When the reaction Hf-N + H2O → Hf-OH + H-N of one molecule with one Hf-N bond in Hf2Si2O5N2 with an amorphous structure (at one 2.01 Å bond picked for a low transition state, with the attacked Hf bonded to 3 O and 2 N, and the leaving N to 4 Hf at angles of 96°, 103° and 151° to the bond, in the product) is calculated with r2SCAN+rVV10 (remark: a learned potential made the glass; other bonds change too; the attacked bond doesn't fully break), the distance from the attacked Hf to the leaving N is 2.16 Å, the distance from the attacked Hf to the molecule's O is 2.13 Å, the distance from the molecule's O to the transferred H is 3.65 Å and the distance from the leaving N to the transferred H is 1.03 Å.